Computed values

At the r²SCAN+rVV10 level, ordered CdI₀.₅Br₁.₅ in C2/m, No. 12 shows a minimum cadmium–bromine bond distance d_min of 2.74 Å and a minimum cadmium–iodine bond distance d_min of 2.92 Å.
According to r2SCAN, the vacancy-Mg pair (Vac_{In}–Mg_{In}) in c-indium oxide has a binding energy of the complex ((Mg_{In}–Vac_{In})¹⁻ from Mg_{In}¹⁻ + Vac_{In}⁰, isolated defects minus complex) of 0.37 eV and a binding energy of the complex ((Mg_{In}–Vac_{In})³⁻ from Mg_{In}¹⁻ + Vac_{In}²⁻, isolated defects minus complex) of -0.37 eV.